Computed values

Calculations on YNi3CuAl [P2/m] with r²SCAN yield a free-carrier plasma frequency of 4.65 eV, a vF,rms of 4.46 ×10⁵ m/s, a ρ0λ product of 11.0 ×10⁻¹⁶ Ω m², an ωp,min of 4.19 eV, a plasma frequency along the direction where it is highest of 5.25 eV and a best-axis ρλ of 8.31 ×10⁻¹⁶ Ω m².

Calculations on Ti6VRu5 [Immm] with r²SCAN yield a free-carrier plasma frequency of 3.21 eV, a vF,rms of 3.76 ×10⁵ m/s, a ρ0λ product of 21.0 ×10⁻¹⁶ Ω m², an ωp,min of 3.02 eV, a plasma frequency along the direction where it is highest of 3.49 eV and a best-axis ρλ of 17.5 ×10⁻¹⁶ Ω m².

Calculations on YRhPdZn [F-43m] with r²SCAN yield a free-carrier plasma frequency of 4.41 eV, a vF,rms of 4.59 ×10⁵ m/s and a ρ0λ product of 13.7 ×10⁻¹⁶ Ω m².

With r²SCAN, we obtain for Y2Mo4Ga3C3 [C2/c] a free-carrier plasma frequency of 2.15 eV, a vF,rms of 2.59 ×10⁵ m/s, a ρ0λ product of 29.3 ×10⁻¹⁶ Ω m², an ωp,min of 1.94 eV, a plasma frequency along the direction where it is highest of 2.37 eV and a best-axis ρλ of 24.3 ×10⁻¹⁶ Ω m².

Calculations on ErGa [Cmcm] with r²SCAN yield a free-carrier plasma frequency of 3.45 eV, a vF,rms of 4.42 ×10⁵ m/s, a ρ0λ product of 19.3 ×10⁻¹⁶ Ω m², an ωp,min of 2.81 eV, a plasma frequency along the direction where it is highest of 4.00 eV and a best-axis ρλ of 14.3 ×10⁻¹⁶ Ω m².

With r²SCAN, we obtain for Zr3RuGa3 [C2/m] a free-carrier plasma frequency of 2.58 eV, a vF,rms of 2.68 ×10⁵ m/s, a ρ0λ product of 21.5 ×10⁻¹⁶ Ω m², an ωp,min of 2.02 eV, a plasma frequency along the direction where it is highest of 3.10 eV and a best-axis ρλ of 15.4 ×10⁻¹⁶ Ω m².

With r²SCAN, we obtain for Nb6RhGa [Pm-3] a free-carrier plasma frequency of 3.27 eV, a vF,rms of 2.57 ×10⁵ m/s and a ρ0λ product of 13.4 ×10⁻¹⁶ Ω m².

Calculations on Ca2LaPt [Cmcm] with r²SCAN yield a free-carrier plasma frequency of 2.34 eV, a vF,rms of 2.69 ×10⁵ m/s, a ρ0λ product of 25.8 ×10⁻¹⁶ Ω m², an ωp,min of 2.04 eV, a plasma frequency along the direction where it is highest of 2.53 eV and a best-axis ρλ of 21.6 ×10⁻¹⁶ Ω m².

Calculations on Ta3Nb2W [Imma] with r²SCAN yield a free-carrier plasma frequency of 7.17 eV, a vF,rms of 5.66 ×10⁵ m/s, a ρ0λ product of 5.77 ×10⁻¹⁶ Ω m², an ωp,min of 6.38 eV, a plasma frequency along the direction where it is highest of 7.92 eV and a best-axis ρλ of 4.70 ×10⁻¹⁶ Ω m².

Calculations on Hf4Zn2In5 [P2/m] with r²SCAN yield a free-carrier plasma frequency of 2.46 eV, a vF,rms of 4.24 ×10⁵ m/s, a ρ0λ product of 37.1 ×10⁻¹⁶ Ω m², an ωp,min of 1.79 eV, a plasma frequency along the direction where it is highest of 3.05 eV and a best-axis ρλ of 25.5 ×10⁻¹⁶ Ω m².

With r²SCAN, we obtain for SrPdSn [Pnma] a free-carrier plasma frequency of 3.34 eV, a vF,rms of 5.34 ×10⁵ m/s, a ρ0λ product of 24.7 ×10⁻¹⁶ Ω m², an ωp,min of 2.93 eV, a plasma frequency along the direction where it is highest of 3.63 eV and a best-axis ρλ of 20.7 ×10⁻¹⁶ Ω m².

Calculations on Y2Ni4Al5 [Fmmm] with r²SCAN yield a free-carrier plasma frequency of 3.29 eV, a vF,rms of 4.15 ×10⁵ m/s, a ρ0λ product of 20.1 ×10⁻¹⁶ Ω m², an ωp,min of 2.89 eV, a plasma frequency along the direction where it is highest of 3.57 eV and a best-axis ρλ of 17.5 ×10⁻¹⁶ Ω m².